Calculated properties

When the (110) surface of Hf4Mn [I4/m] (10.9 Å film) is calculated with DFT (PBEsol), the density of states N(E) averaged over approximately EF ± 0.2 eV is 1.142 states/eV per atom. We ran DFT (PBEsol) on monoclinic TaMo2C2 [C2/m] and found that its compression modulus is 305 GPa. When the (010) surface of monoclinic Hg3SSe2 [Cc] (t_film = 6.4 Å) is calculated with Stillinger-Weber (force field), the E_surf is 0.59 J m⁻². We ran HSE06 hybrid DFT on a neutral Ba vacancy (site 2 of 2) in Ba2AuSi [R3m] (28-atom cell, from the pure elements) (remark: doubtful: it includes the strain energy of another functional's geometry) and found that its ΔEf is 2.10 eV. When monoclinic InGaSSe [P2/m] is calculated with HISS, the computed direct gap Eg,dir is 2.659 eV and the hole effective mass (harmonic mean over directions) is 0.529 mₑ. We ran HSE06 hybrid DFT on Re substituting for Si in MgCu2SiSe4 [Pmn21] (1 in 4) and found that its computed largest energy gap near the Fermi level is 1.075 eV, its computed E_LUMO − E_HOMO is 1.075 eV, its total magnetic moment per cell is 1 μ_B and its maximum atom-resolved spin moment is 0.772 μ_B. We ran r2SCAN meta-GGA on the (110) surface of tetragonal ordered LaP0.2Sb0.8 [I4/mmm] (t_film = 12.7 Å) and found that its workfunction is 3.87 eV. We ran mBJ on monoclinic CsKLi2Cd2O4 [Cm] (remark: doubtful) and found that its hole effective mass (harmonic mean over directions) is 2.496 mₑ. We ran HSE06 hybrid DFT on the (10-10) surface of rhombohedral ordered ScTe0.5Se0.5 [R-3m] (t_film = 11.4 Å) (remark: doubtful: it includes the strain energy of another functional's geometry) and found that its E_surf is 0.82 J m⁻². Experimentally, undoped ZnO (wurtzite, P63mc) has a band gap of 3.2 eV. When Sb at the Zn position in wurtzite ZnO (1/18 substitution) is calculated with DFT (PBEsol), the computed largest energy gap near the Fermi level is 1.101 eV and the computed E_LUMO − E_HOMO is 0.000 eV. We ran HSE06 hybrid DFT on a neutral N vacancy (next to 4 In and 2 Sc) in monoclinic Sc2In3GaN6 [C2/m] (36-atom simulation cell, with respect to the elemental phases) (remark: doubtful: it includes the strain energy of another functional's geometry) and found that its ΔEf is 2.39 eV. When the (010) surface of Li3AlGa2O6 [Cm] (4.6 Å film) is calculated with HSE06 hybrid DFT, the computed direct gap Eg,dir is 4.023 eV. We ran DFT-LDA on the (110) surface of cubic TiMnIrZn [F-43m] (t_film = 6.3 Å) (remark: doubtful) and found that its magnetization M is 0.66 μB/atom. We ran r2SCAN meta-GGA on the (11-20) surface of hexagonal FeCoPt [P-6m2] (t_film = 8.2 Å) and found that its workfunction is 4.87 eV. When Sc6RuGa2 [P-62m] is calculated with r2SCAN meta-GGA, the density of states N(E) averaged over approximately EF ± 0.2 eV is 0.914 states/eV per atom. We ran r2SCAN meta-GGA on TaNb4Ga3 [I4/mcm] and found that its a-axis lattice constant is 10.27 Å, its unit-cell parameter c is 5.104 Å, its density is 9.401 g/cm³, its average nearest-neighbour interatomic distance is 2.678 Å and its shortest interatomic distance d_min is 2.552 Å. We ran HSE06 hybrid DFT on cubic MgHfCuZn [F-43m] and found that its computed bandgap is 0.00 eV. We ran HSE12 on a (10-10)-oriented slab of SrPt2CuSi2 (slab thickness of about 11 Å, indexed in the ordered cell, Pt atoms nearest the surface replaced with Co) and found that its density of states N(E) averaged over approximately EF ± 0.2 eV is 0.273 states/eV per atom and its maximum atom-resolved spin moment is 1.933 μ_B. We ran SevenNet-0 (machine-learned potential) on hexagonal Ta2NbVN4 [P-6m2] (remark: without LO-TO splitting) and found that its highest-frequency Γ mode without LO–TO splitting is 594 cm^-1. We ran HSE06 hybrid DFT on the (010) surface of orthorhombic FeCo5 [Cmmm] (t_film = 5.3 Å) (remark: doubtful: it includes the strain energy of another functional's geometry) and found that its E_surf is 1.81 J m⁻². When orthorhombic Ag2Au6Al [Immm] is calculated with AM05 (remark: doubtful: it includes the strain energy of another functional's geometry), the ΔE_mix vs. I4/mmm Ag8Al and I4/mmm Au8Al is -36.03 meV atom⁻¹. When the (11-20) surface of hexagonal Zr4AsN2S [P-6m2] (t_film = 6.8 Å) is calculated with HSE06 hybrid DFT, the workfunction is 3.27 eV. We ran HSE06 hybrid DFT on Pb at the Mo position in cubic MoNi5 [F-43m] (1/4 substitution) and found that its substitution energy E_sub is 0.30 eV. When a neutral Lu vacancy in rhombohedral YLuSc2O6 [R3] (40-site supercell) is calculated with r2SCAN+D3(BJ), the total magnetic moment per cell is 3 μ_B and the maximum atom-resolved spin moment is 0.646 μ_B. When the (110) surface of V5Al4 [I4/mmm] (18.4 Å film) is calculated with r2SCAN+D3(BJ) (remark: doubtful: it includes the strain energy of another functional's geometry), the E_surf is 2.28 J m⁻². We ran HSE06 hybrid DFT on triclinic Al4GaN3As2 [P1] and found that its V/N is 14.5 Å^3/atom. We ran r2SCAN meta-GGA on the (100) surface of monoclinic K2ThAu2Te4 [C2/m] (t_film = 8.1 Å) and found that its computed bandgap is 0.78 eV. We ran r2SCAN+SOC on a neutral Zr vacancy (site 3 of 5) in monoclinic Hf2Zr5C3N4 [Cm] (42-atom simulation cell, with respect to the elemental phases) (remark: doubtful: it includes the strain energy of another functional's geometry) and found that its ΔEf is 3.32 eV. When a neutral Ga-on-Y antisite defect (next to 1 O) in monoclinic Y4AuGaO [P21/m] (28-atom simulation cell, with respect to the elemental phases) is calculated with GAM (remark: doubtful: it includes the strain energy of another functional's geometry), the ΔEf is 1.10 eV. When a neutral P vacancy (site 5 of 6) in rhombohedral Al7P6As [R3m] (56-site supercell) is calculated with LAK (remark: doubtful: the moment doesn't fit the electron count, so bands are partly filled on this k-mesh), the total magnetic moment per cell is 0.779 μ_B and the maximum atom-resolved spin moment is 0.064 μ_B. We ran AM05 on the (10-10) surface of delafossite AgAlO2 [R-3m] (t_film = 6.7 Å) (remark: doubtful: it includes the strain energy of another functional's geometry) and found that its E_surf is 2.56 J m⁻². When a neutral W vacancy in orthorhombic WNi2 [Immm] (27-site supercell) is calculated with DFT (PBEsol), the density of states N(E) averaged over approximately EF ± 0.4 eV is 0.703 states/eV per atom.